compound & symmetry & system & functional & remark & calculated band gap [eV] \\
\hline
rhombohedral Pb$_3$Ge$_3$Si$_2$ & R3m, no. 160 & - & revTPSS & - & 0.0 \\
trigonal CdGeTeO$_6$ & P312, no. 149 & - & DFT (r2SCAN) & - & 2.7 \\
tetragonal Ca$_2$HfO$_4$ & I4/mmm, no. 139 & - & GW (G0W0 from r2SCAN) & - & 5.4 \\
tetragonal NbVO$_5$ & P4/nmm, no. 129 & - & DFT (PBEsol) & - & 1.7 \\
tetragonal O & P4$_1$2$_1$2, no. 92 & - & rVV10 & doubtful & 0.9 \\
orthorhombic Ag$_2$CaSiS$_4$ & Pmn2$_1$, no. 31 & - & DFT (r2SCAN) & - & 2.3 \\
trigonal V$_3$S$_2$Se$_4$ & P3m1, no. 156 & - & PBEsol+SOC & - & 0.0 \\
rhombohedral LiFeSn$_2$O$_6$ & R3, no. 146 & spins parallel & hybrid DFT (HSE06) & - & 3.5 \\
rhombohedral Zr$_2$IrCo & R$\bar{3}$m, no. 166 & - & hybrid DFT (HSE06) & - & 0.0 \\
Ag2AuSn4 & R-3m & at 2.5 GPa & MS-PBEl & - & 0.0 \\
rhombohedral Cu$_2$NiSn & R3m, no. 160 & at 5 GPa & hybrid DFT (HSE06) & - & 0.0 \\
Li2SnGeS4 & Cm & - & DFT (r2SCAN) & - & 2.2 \\
trigonal Sn$_3$Zn$_3$Se$_5$Te & P3m1, no. 156 & - & hybrid DFT (HSE06) & - & 0.0 \\
La2TaNbO8 & C2 & +0.8% biaxial strain in the (100) plane & evGW0@r2SCAN & - & 6.0 \\
Ag4Zn2SnSiO8 & P1 & -2.4% biaxial strain in the (100) plane & GW (G0W0 from r2SCAN) & - & 1.5 \\
K2NiF4-type Ca$_2$SiO$_4$ & - & at 16 GPa & DSH & - & 7.8 \\
monoclinic YSc$_6$InN$_8$ & C2/m, no. 12 & - & PBE0 & - & 2.1 \\
tetragonal SrMg$_2$Cd$_2$ & I4/mmm, no. 139 & - & hybrid DFT (HSE06) & - & 0.0 \\
tetragonal Rb$_2$ZnSnTe$_4$ & I$\bar{4}$2m, no. 121 & on the lattice of Rb2CdSnTe4 & M11 & - & 5.5 \\
hexagonal YRu$_3$AlAs & P$\bar{6}$m2, no. 187 & - & hybrid DFT (HSE06) & - & 0.0 \\
Sn4Ge4SeSTe6 & Pm & -2% biaxial strain in the (001) plane & DFT (LDA) & - & 0.1 \\
triclinic C$_6$H$_4$ClNO$_2$ & P1, no. 1 & at 2 GPa & DD-r2SCANH & - & 5.3 \\
B19 TiPd & Pmma & -1.2% uniaxial strain along [100] & DFT (r2SCAN) & - & 0.0 \\
monoclinic La$_4$AgSe$_7$ & C2/m, no. 12 & - & hybrid DFT (HSE06) & - & 0.0 \\
tetragonal LaMnGe & P4/nmm, no. 129 & -1% uniaxial strain along [001] & hybrid DFT (HSE06) & - & 0.0 \\
rhombohedral KInBa$_2$Br$_6$ & R3, no. 146 & - & SCAN0 & - & 5.4 \\
RbMnCl3 & P4/mbm & spins 120° spiral & DFT (PBEsol) & - & 0.8 \\
tetragonal RhPdAs & P4/nmm, no. 129 & +0.8% uniaxial strain along [100] & DFT (PBEsol) & - & 0.0 \\
orthorhombic BaPdS$_2$ & Cmcm, no. 63 & -1% biaxial strain in the (001) plane & PBE0 & - & 2.2 \\
Sr3As2 & Immm & - & DFT (PBEsol) & doubtful: the gap is so narrow that the bands may be crossed or inverted & 0.0 \\
triclinic PdAs$_2$F$_{12}$ & P$\bar{1}$, no. 2 & - & r2SCAN+rVV10 & - & 0.8 \\
orthorhombic Pt$_5$Ag & Cmmm, no. 65 & - & DFT (LDA) & - & 0.0 \\